[r2SCAN meta-GGA] monoclinic BiCuBaS3 [#11], uniaxial strain ∥ [010]: +1.5%: strain energy Es = 1.381 meV/atom, tension-positive uniaxial stress = 1.218 GPa
[PBEsol+DMFT] tetragonal Zn5Pd4Rh [#123], uniaxial strain ∥ [001]: +1%: calculated bandgap = 0.0 eV
[HSE12s+SOC] hexagonal MoP [#194]: density of states N(E) averaged over approximately EF ± 0.4 eV = 0.337 states/eV per atom
[OFR2] Mn2FeAs [F-43m] (remark: doubtful): density of states N(E) averaged over approximately EF ± 0.2 eV = 0.656 states/eV per atom, average vF = 1.898 10⁵ m/s, spin polarization near the Fermi level = 98.78 %, maximum spin magnetic moment on a single atom = 2.691 Bohr magnetons
[DFT (PBEsol)] langasite-type SnGa5La3O14, (0001) in-plane biaxial strain of -3%: calculated smallest direct gap = 3.534 eV [experiment: unstrained SnGa5La3O14 (langasite family, P321): band gap 4.6 eV]
[PBEsol+SOC] Fe-langasite Sr3Fe3Si2NbO14, parallel spin configuration: magnitude of the largest atomic orbital magnetic moment = 0.016 Bohr magnetons
[SevenNet-0 (machine-learned potential)] tetragonal CuIr3Cr2 [#123]: second-order elastic constant C44 = 92.16 GPa, polycrystalline Poisson's ratio ν (Hill average) = 0.388, vL (polycrystal) = 4.484 km s⁻¹, isotropic aggregate VS = 1.921 km s⁻¹, Debye characteristic temperature from elastic data = 272.1 K
[DFT-LDA] monoclinic PtSnSSe3 [#6] (remark: doubtful: it includes the strain energy of another functional's geometry): enthalpy of formation = -0.4 eV/atom
[SevenNet-l3i5 (machine-learned potential)] tetragonal SmTeF [#129]: average volume per atom = 22 Å^3/atom
[DFT-LDA] GaBr2 [P-3m1]: density of states N(E) averaged over approximately EF ± 0.2 eV = 0.759 states/eV per atom, average vF = 3.138 10⁵ m/s, Hill-averaged shear modulus GH = 9.55 GPa, VRH Young's modulus = 25.73 GPa, polycrystalline Poisson's ratio ν (Hill average) = 0.347
[HSE06 hybrid DFT] rhombohedral CoInS2 [#166]: calculated bandgap = 0.0 eV
[DFT (PBEsol)] LiCdInSe3 [Cm], +2% biaxial strain in the (010) plane: strain energy Es = 4.042 meV/atom, average of the two in-plane principal stresses (tension taken as positive) = 1.213 GPa